crystal & system & functional & remark & result \\
\hline
clean TiSi2(001) with the C54 structure & MoOCl4 adsorbed, 1.57 nm² periodic slab model & transition-state theory on rev-vdW-DF2//r²SCAN+rVV10 & not checked against measurements; a lower, reacted state exists; the slab has a lower form & Arrhenius desorption activation energy of the intact molecule at 250 °C 6.25 eV; log10(k_des/s⁻¹) for molecular desorption at 150 °C -55.9; log10(k_des/s⁻¹) for molecular desorption at 250 °C -41.6; log10(k_des/s⁻¹) for molecular desorption at 350 °C -31.9; log10(k_des/s⁻¹) for molecular desorption at 450 °C -25.0 \\
clean Ru(0001) surface & (1-ethyl-1,4-cyclohexadiene)(ethylbenzene)ruthenium adsorbed on a full inhibitor layer of butanal (bound by butanal → C4H7O* + ½ H2; 3.8 per nm²), 1.57 nm² periodic slab model & transition-state theory on r²SCAN+rVV10 & not checked against measurements; with estimated vibrations & Arrhenius desorption activation energy of the intact molecule at 250 °C 0.80 eV; base-10 logarithm of the Arrhenius A factor for non-dissociative desorption in s⁻¹ at 250 °C 19.1; log10(k_des/s⁻¹) for molecular desorption at 150 °C 9.5; log10(k_des/s⁻¹) for molecular desorption at 250 °C 11.4; log10(k_des/s⁻¹) for molecular desorption at 350 °C 12.6 \\
non-crystalline SiO2 with 4.1 surface OH groups per square nanometer & MoCl5 adsorbed on a full inhibitor layer of methanesulfonic acid (bound by MeSO3H + OH* → CH3SO3* + H2O; 3.4 per nm²), less one molecule per cell,, 1.45 nm² periodic slab model & transition-state theory on r²SCAN+rVV10 & not checked against measurements; one patch of a glass that a learned potential made; the slab has a lower form; with estimated vibrations & Arrhenius desorption activation energy of the intact molecule at 400 °C 0.93 eV; base-10 logarithm of the Arrhenius A factor for non-dissociative desorption in s⁻¹ at 400 °C 18.2; log10(k_des/s⁻¹) for molecular desorption at 250 °C 9.2; log10(k_des/s⁻¹) for molecular desorption at 400 °C 11.2; log10(k_des/s⁻¹) for molecular desorption at 550 °C 12.5 \\
amorphous WO3 with 4.1 OH per nm² (a model of tungsten's native oxide) & tris(acetylacetonato)ruthenium adsorbed, 1.46 nm² cell & transition-state theory on HSE06-D3(BJ)//r²SCAN+rVV10 & not checked against measurements; one patch of a glass that a learned potential made & Arrhenius desorption activation energy of the intact molecule at 250 °C 1.37 eV; log10(k_des/s⁻¹) for molecular desorption at 150 °C 3.6; log10(k_des/s⁻¹) for molecular desorption at 250 °C 6.7; log10(k_des/s⁻¹) for molecular desorption at 350 °C 8.8; log10(k_des/s⁻¹) for molecular desorption at 450 °C 10.3 \\
non-crystalline Al2O3 with 7.2 surface OH groups per square nanometer & MoO2Cl2 adsorbed on a full inhibitor layer of ethanethiol (bound by EtSH + OH* → C2H5S* + H2O; 4.5 per nm²), 1.11 nm² periodic slab model & transition-state theory on optB88-vdW//r²SCAN+rVV10 & not checked against measurements; one patch of a glass that a learned potential made; the slab has a lower form; with estimated vibrations & Arrhenius desorption activation energy of the intact molecule at 400 °C 0.92 eV; log10(k_des/s⁻¹) for molecular desorption at 250 °C 9.9; log10(k_des/s⁻¹) for molecular desorption at 400 °C 11.9; log10(k_des/s⁻¹) for molecular desorption at 550 °C 13.2 \\
non-crystalline HfO2 with 6.7 surface OH groups per square nanometer & chlorotrimethylsilane adsorbed, 1.19 nm² periodic slab model & transition-state theory on HSE06-D3(BJ)//r²SCAN+rVV10 & not checked against measurements; one patch of a glass that a learned potential made & Arrhenius desorption activation energy of the intact molecule at 250 °C 0.92 eV; log10(k_des/s⁻¹) for molecular desorption at 150 °C 5.3; log10(k_des/s⁻¹) for molecular desorption at 250 °C 7.4; log10(k_des/s⁻¹) for molecular desorption at 350 °C 8.9; log10(k_des/s⁻¹) for molecular desorption at 450 °C 9.8 \\
clean W(110) surface & bis(ethylbenzene)molybdenum adsorbed on a full inhibitor layer of aniline (bound by aniline → C6H6N* + ½ H2; 2.0 per nm²), 1.48 nm² periodic slab model & transition-state theory on optB88-vdW//r²SCAN+rVV10 & not checked against measurements; a structure isn't fully relaxed; with estimated vibrations & Arrhenius desorption activation energy of the intact molecule at 250 °C 1.19 eV; log10(k_des/s⁻¹) for molecular desorption at 150 °C 4.3; log10(k_des/s⁻¹) for molecular desorption at 250 °C 7.0; log10(k_des/s⁻¹) for molecular desorption at 350 °C 8.8 \\
amorphous Si3N4 with surface densities of 4.3 NH2 and 4.3 NH per nm² & (1,3-cyclohexadiene)(p-cymene)ruthenium adsorbed, 1.16 nm² periodic slab model & transition-state theory on rev-vdW-DF2//r²SCAN+rVV10 & not checked against measurements; one patch of a glass that a learned potential made; the slab has a lower form & Arrhenius desorption activation energy of the intact molecule at 250 °C 0.78 eV; log10(k_des/s⁻¹) for molecular desorption at 150 °C 9.0; log10(k_des/s⁻¹) for molecular desorption at 250 °C 10.8; log10(k_des/s⁻¹) for molecular desorption at 350 °C 12.0; log10(k_des/s⁻¹) for molecular desorption at 450 °C 12.9 \\
TiN(100) (clean surface) & MoCl5 adsorbed on a full inhibitor layer of thiophene (bound by thiophene → C4H3S* + ½ H2; 3.9 per nm²), 1.78 nm² periodic slab model & transition-state theory on rev-vdW-DF2//r²SCAN+rVV10 & not checked against measurements; with estimated vibrations & Arrhenius desorption activation energy of the intact molecule at 400 °C 1.98 eV; log10(k_des/s⁻¹) for molecular desorption at 250 °C -0.3; log10(k_des/s⁻¹) for molecular desorption at 400 °C 3.9; log10(k_des/s⁻¹) for molecular desorption at 550 °C 6.6 \\
amorphous TiO2 with 4.1 OH per nm² & RuO4 adsorbed, 1.46 nm² cell & transition-state theory on rev-vdW-DF2//r²SCAN+rVV10 & not checked against measurements; one patch of a glass that a learned potential made & Arrhenius desorption activation energy of the intact molecule at 250 °C 0.34 eV; log10(k_des/s⁻¹) for molecular desorption at 150 °C 12.1; log10(k_des/s⁻¹) for molecular desorption at 250 °C 12.9 \\
clean Mo(110) surface & (cyclopentadienyl)tris(dimethylamido)hafnium adsorbed, 1.12 nm² periodic slab model & transition-state theory on r²SCAN+rVV10 & - & Arrhenius desorption activation energy of the intact molecule at 250 °C 3.31 eV; base-10 logarithm of the Arrhenius A factor for non-dissociative desorption in s⁻¹ at 250 °C 23.3; log10(k_des/s⁻¹) for molecular desorption at 150 °C -16.1; log10(k_des/s⁻¹) for molecular desorption at 250 °C -8.6; log10(k_des/s⁻¹) for molecular desorption at 350 °C -3.5; log10(k_des/s⁻¹) for molecular desorption at 450 °C 0.2 \\
clean Cu(111) surface & H2O adsorbed on a full inhibitor layer of acetylacetone (enol) (bound by Hacac → C5H7O2* + ½ H2; 2.7 per nm²), 1.48 nm² periodic slab model & transition-state theory on r²SCAN+rVV10 & this method missed its lab check on layers' densities and losses; includes a rearrangement of the surface & Arrhenius desorption activation energy of the intact molecule at 250 °C 0.67 eV; base-10 logarithm of the Arrhenius A factor for non-dissociative desorption in s⁻¹ at 250 °C 17.0; log10(k_des/s⁻¹) for molecular desorption at 150 °C 8.9; log10(k_des/s⁻¹) for molecular desorption at 250 °C 10.5; log10(k_des/s⁻¹) for molecular desorption at 350 °C 11.5; log10(k_des/s⁻¹) for molecular desorption at 450 °C 12.3 \\